Simulation summary

1. ZrTiSe4 in No. 10, zinc dopant on a titanium site, 1 in every 4 substituted: r2SCAN+rVV10 near-Fermi-level density of states (DOS, window half-width ≈ 0.4 eV) 0.351 states/eV per atom
2. FeCoTe4 in No. 10, isolated sheet, 1 monolayer: rVV10 energy of cleavage 0.65 J/m2
3. SrCd6Zn3Ag in No. 187: PET-OMat-S (machine-learned potential) GH 13.36 GPa, isotropic Young's modulus in the Voigt–Reuss–Hill (VRH) scheme 36.71 GPa, elastic stiffness constant C11 64.50 GPa, elastic stiffness constant C12 44.17 GPa, elastic stiffness constant C13 36.35 GPa, elastic stiffness constant C33 73.49 GPa
4. Al2S2Se in No. 12, isolated sheet, 4L: rVV10 energy of cleavage 0.32 J/m2
5. PdCu6 in No. 166, neutral palladium antisite on the copper site (site 3 of 3), 28-atom supercell: r²SCAN near-Fermi-level density of states (DOS, window half-width ≈ 0.4 eV) 0.298 states/eV per atom
6. Ba4NiSbO8 in Cmmm: r²SCAN largest single-site spin moment (m_max) 1.011 μ_B
7. Ba4AgGe in No. 15, (001) facet, 9.2 Å thick: r2SCAN+SOC (remark: doubtful: it includes the strain energy of another functional's geometry) surface energy 0.45 J/m2
8. ScRuFe2C in No. 123: PBEsol+DMFT largest lasting magnetic moment of any d shell in the paramagnetic regime 0.918 μ_B, largest instantaneous d-electron local moment 1.950 μ_B
9. corundum-type In2O3 in No. 167, (11-20) facet, 8.3 Å thick: PBEsol+D3 IP 6.41 eV [experiment: In2O3 (Ia-3): ionisation energy 8.15 eV]
10. Pd4As in P-421c, (001) surface, 11.3 Å film: HSE06 (remark: doubtful: it includes the strain energy of another functional's geometry) surface energy 1.48 J/m2
11. CaYSeS in R3m, (11-20) surface, 4.0 Å film: MACE-MPA-0 (machine-learned potential) surface energy 0.63 J/m2
12. Nb7Ru6B8 in No. 175, aluminum dopant on a boron site (6-fold site), 1 in every 16 substituted: HSE06 near-Fermi-level density of states (DOS, window half-width ≈ 0.4 eV) 0.291 states/eV per atom
13. Sr2PdZn in No. 160, (11-20) facet, 4.4 Å thick: LDA (remark: doubtful: it includes the strain energy of another functional's geometry) surface energy 0.82 J/m2
14. K2AgCuF6 in No. 139, neutral copper self-interstitial, vs. pure elements, 30 atoms/cell: r²SCAN formation enthalpy 0.87 eV
15. LaCuIn in P31m, Ga substituting for In, 1 in 9: PBEsol near-Fermi-level density of states (DOS, window half-width ≈ 0.4 eV) 0.646 states/eV per atom
16. HfTiNi2 in No. 166, (11-20) facet, 6.2 Å thick: HSE06 E_vac − EF 3.90 eV
17. Ag2GaS3 in No. 9, (010) facet, 6.0 Å thick: HISS (remark: doubtful: it includes the strain energy of another functional's geometry) surface energy 0.53 J/m2
18. SnHg3Se4 in No. 121: WC volume per atom 31.3 Å³ per atom
19. MgPb3S3Se in Cm, (010) surface, 4.1 Å film: TASK IP 5.15 eV
20. ScAlGe in No. 129, neutral vacant aluminum site, vs. pure elements, 24 atoms/cell: PET-MAD-S 1.6 (machine-learned potential) formation enthalpy 0.69 eV
21. HfPd4Al3 in No. 166, niobium dopant on a hafnium site, 1 in every 4 substituted: PBEsol energy of substitution 1.33 eV
22. MgZnPb6S6Se2 in No. 44: r2SCAN+rVV10+SOC (remark: doubtful: it includes the strain energy of another functional's geometry) E_form -0.67 eV atom⁻¹
23. In6Ga12As3Bi2Sb13 in Cm, close pair: PBEsol+D3(BJ) (remark: doubtful: it includes the strain energy of another functional's geometry) defect–defect interaction energy (negative if attractive) -0.054 eV
24. half-Heusler HfRuSb, (110) facet, 13.2 Å thick: HSE06 E_vac − EF 4.00 eV
25. Cr2Ti2WC5 in No. 166, bismuth dopant on a tungsten site, 1 in every 4 substituted: vdW-DF2 (remark: doubtful: it includes the strain energy of another functional's geometry) energy of substitution 7.63 eV
26. SnGe5 in Cm: r2SCAN+D3(BJ) computed ε(lowest unoccupied) − ε(highest occupied) 0.022 eV
27. Zn2SeTe in No. 8, (010) facet, 8.3 Å thick: HSE06 computed bandgap energy 2.74 eV [experiment: bulk ZnSe0.5Te0.5 (alloy, F-43m): band gap 2.3 eV]
28. AlAsSe3 in C2/m, neutral Ar interstitial, 30-atom cell, from the pure elements: r2SCAN+D3(BJ) formation enthalpy 0.79 eV
29. RbNa5As2 in No. 71, (010) facet, 8.9 Å thick: HSE06 computed bandgap energy 0.70 eV
30. RuCoNi in No. 12, (100) facet, 20.9 Å thick: r²SCAN near-Fermi-level density of states (DOS, window half-width ≈ 0.2 eV) 1.155 states/eV per atom, spin polarization around the Fermi energy -8.48 %, largest single-site spin moment (m_max) 2.052 μ_B
31. MnFe2Ni3 in C2/m, (100) surface, 11.1 Å film: r²SCAN near-Fermi-level density of states (DOS, window half-width ≈ 0.2 eV) 0.857 states/eV per atom, spin polarization around the Fermi energy -65.40 %, largest single-site spin moment (m_max) 3.692 μ_B
32. Fe5B2 in No. 65, (100) facet, 4.3 Å thick: PBEsol magnetization M 1.56 μB per atom